Simulation summary

[r²SCAN] BaGe2 [P-3m1]: 5p orbital population per Ba atom (occupied states) = 5.9, Ba 5p-band center vs. EF (occupied states) = -14.07 eV, 4s orbital population per Ge atom (occupied states) = 1.5, Ge 4s-band center vs. EF (occupied states) = -8.64 eV, 4p orbital population per Ge atom (occupied states) = 3.1, Ge 4p-band center vs. EF (occupied states) = -3.06 eV
[r²SCAN] La3Rh4Bi2Sb2 [P-3m1]: 6s orbital population per Bi atom (occupied states) = 1.7, Bi 6s-band center vs. EF (occupied states) = -11.28 eV, 6p orbital population per Bi atom (occupied states) = 3.1, Bi 6p-band center vs. EF (occupied states) = -3.27 eV, 5s orbital population per Sb atom (occupied states) = 1.5, Sb 5s-band center vs. EF (occupied states) = -9.53 eV
[r2SCAN+rVV10] C22H32N2O11 [P1]: 2p orbital population per C atom (occupied states) = 2.7, centroid of the occupied C 2p PDOS (E_VBM = 0) = -4.26 eV, 1s orbital population per H atom (occupied states) = 0.6, centroid of the occupied H 1s PDOS (E_VBM = 0) = -5.36 eV, 2p orbital population per O atom (occupied states) = 4.7, centroid of the occupied O 2p PDOS (E_VBM = 0) = -3.19 eV
[r²SCAN] MnFe2B4 [Immm]: 3d orbital population per Mn atom (occupied states) = 5.7, Mn 3d-band center vs. EF (occupied states) = -3.13 eV, 3d orbital population per Fe atom (occupied states) = 6.7, Fe 3d-band center vs. EF (occupied states) = -3.10 eV, 2p orbital population per B atom (occupied states) = 2.7, B 2p-band center vs. EF (occupied states) = -5.97 eV
[r²SCAN] AcAuSbH [P3m1]: 6d orbital population per Ac atom (occupied states) = 2.1, centroid of the occupied Ac 6d PDOS (E_VBM = 0) = -3.56 eV, 5f orbital population per Ac atom (occupied states) = 0.5, centroid of the occupied Ac 5f PDOS (E_VBM = 0) = -3.35 eV, 5d orbital population per Au atom (occupied states) = 9.6, centroid of the occupied Au 5d PDOS (E_VBM = 0) = -5.31 eV
[r²SCAN] Ca2MnIr3Ga4 [P-4m2]: 3d orbital population per Mn atom (occupied states) = 5.5, Mn 3d-band center vs. EF (occupied states) = -3.18 eV, 5d orbital population per Ir atom (occupied states) = 8.3, Ir 5d-band center vs. EF (occupied states) = -2.54 eV, 4s orbital population per Ga atom (occupied states) = 1.3, Ga 4s-band center vs. EF (occupied states) = -6.93 eV
[r²SCAN] NiIrGa [Cm]: 4p orbital population per Ga atom (occupied states) = 2.3, Ga 4p-band center vs. EF (occupied states) = -4.64 eV
[r²SCAN] Ti2AuZn2 [P4/mbm]: 3d orbital population per Ti atom (occupied states) = 3.1, Ti 3d-band center vs. EF (occupied states) = -1.39 eV, 5d orbital population per Au atom (occupied states) = 9.6, Au 5d-band center vs. EF (occupied states) = -5.03 eV, 3d orbital population per Zn atom (occupied states) = 9.9, Zn 3d-band center vs. EF (occupied states) = -7.52 eV
[r2SCAN+rVV10] C11H13NO3S [P-1]: 2p orbital population per N atom (occupied states) = 3.7, centroid of the occupied N 2p PDOS (E_VBM = 0) = -5.97 eV, 3p orbital population per S atom (occupied states) = 4.3, centroid of the occupied S 3p PDOS (E_VBM = 0) = -1.06 eV
[r²SCAN] ZrFe4Ni [F-43m]: 4d orbital population per Zr atom (occupied states) = 3.3, Zr 4d-band center vs. EF (occupied states) = -2.46 eV, 3d orbital population per Fe atom (occupied states) = 6.8, Fe 3d-band center vs. EF (occupied states) = -2.46 eV, 3d orbital population per Ni atom (occupied states) = 8.8, Ni 3d-band center vs. EF (occupied states) = -2.01 eV
[r²SCAN] BaSrHfNbO6 [F-43m]: 5p orbital population per Ba atom (occupied states) = 5.9, Ba 5p-band center vs. EF (occupied states) = -14.25 eV, 5d orbital population per Hf atom (occupied states) = 1.9, Hf 5d-band center vs. EF (occupied states) = -6.34 eV, 4d orbital population per Nb atom (occupied states) = 2.8, Nb 4d-band center vs. EF (occupied states) = -5.92 eV
[r²SCAN] Ba5In2Bi [I4/mcm]: 5p orbital population per Ba atom (occupied states) = 6.0, Ba 5p-band center vs. EF (occupied states) = -14.47 eV, 5s orbital population per In atom (occupied states) = 1.5, In 5s-band center vs. EF (occupied states) = -5.01 eV, 5p orbital population per In atom (occupied states) = 3.2, In 5p-band center vs. EF (occupied states) = -0.96 eV
[r²SCAN] Rh5Cu2SiB2 [P4/mbm]: 2p orbital population per B atom (occupied states) = 2.3, B 2p-band center vs. EF (occupied states) = -4.85 eV
[r²SCAN] BaIn3Ge2 [C2/m]: 5p orbital population per Ba atom (occupied states) = 5.9, Ba 5p-band center vs. EF (occupied states) = -14.08 eV, 5s orbital population per In atom (occupied states) = 1.3, In 5s-band center vs. EF (occupied states) = -5.04 eV, 5p orbital population per In atom (occupied states) = 1.8, In 5p-band center vs. EF (occupied states) = -3.61 eV
[r²SCAN] Rh3Sb2Te2 [P21/c]: 5s orbital population per Te atom (occupied states) = 1.8, Te 5s-band center vs. EF (occupied states) = -12.22 eV, 5p orbital population per Te atom (occupied states) = 4.1, Te 5p-band center vs. EF (occupied states) = -4.06 eV
[r²SCAN] ZnGaON [Pca21]: 2p orbital population per O atom (occupied states) = 5.2, centroid of the occupied O 2p PDOS (E_VBM = 0) = -3.56 eV, 2p orbital population per N atom (occupied states) = 4.4, centroid of the occupied N 2p PDOS (E_VBM = 0) = -2.41 eV
[r²SCAN] Sr4Au [I4/m]: 5d orbital population per Au atom (occupied states) = 9.9, Au 5d-band center vs. EF (occupied states) = -4.52 eV
[r2SCAN+rVV10] PdTe2 [Cmc21]: 4d orbital population per Pd atom (occupied states) = 9.1, Pd 4d-band center vs. EF (occupied states) = -4.04 eV, 5s orbital population per Te atom (occupied states) = 1.9, Te 5s-band center vs. EF (occupied states) = -11.71 eV, 5p orbital population per Te atom (occupied states) = 4.1, Te 5p-band center vs. EF (occupied states) = -3.37 eV
[r2SCAN+rVV10] RbRe2O2F9 [P2/c]: 2p orbital population per F atom (occupied states) = 5.5, centroid of the occupied F 2p PDOS (E_VBM = 0) = -5.00 eV
[r²SCAN] Y2MnPt4Ga3 [P-4m2]: 4d orbital population per Y atom (occupied states) = 1.9, Y 4d-band center vs. EF (occupied states) = -2.80 eV, 3d orbital population per Mn atom (occupied states) = 5.5, Mn 3d-band center vs. EF (occupied states) = -3.20 eV, 5d orbital population per Pt atom (occupied states) = 9.0, Pt 5d-band center vs. EF (occupied states) = -3.85 eV
[r²SCAN] Hf4NiGe [I422]: 4p orbital population per Ge atom (occupied states) = 3.1, Ge 4p-band center vs. EF (occupied states) = -3.37 eV
[r²SCAN] NaAlMo2O8 [C2/c]: 3p orbital population per Al atom (occupied states) = 0.6, centroid of the occupied Al 3p PDOS (E_VBM = 0) = -4.22 eV, 4d orbital population per Mo atom (occupied states) = 3.4, centroid of the occupied Mo 4d PDOS (E_VBM = 0) = -3.65 eV, 2p orbital population per O atom (occupied states) = 4.8, centroid of the occupied O 2p PDOS (E_VBM = 0) = -2.00 eV
[r²SCAN] Sc4Mo2Ga3C3 [C2/c]: 3d orbital population per Sc atom (occupied states) = 1.8, Sc 3d-band center vs. EF (occupied states) = -2.32 eV, 4d orbital population per Mo atom (occupied states) = 5.1, Mo 4d-band center vs. EF (occupied states) = -2.99 eV, 4s orbital population per Ga atom (occupied states) = 1.2, Ga 4s-band center vs. EF (occupied states) = -6.11 eV
[r²SCAN] LaCu5Au7 [Imm2]: 5d orbital population per La atom (occupied states) = 2.2, La 5d-band center vs. EF (occupied states) = -3.58 eV, 4f orbital population per La atom (occupied states) = 0.2, La 4f-band center vs. EF (occupied states) = -2.83 eV, 3d orbital population per Cu atom (occupied states) = 9.8, Cu 3d-band center vs. EF (occupied states) = -2.67 eV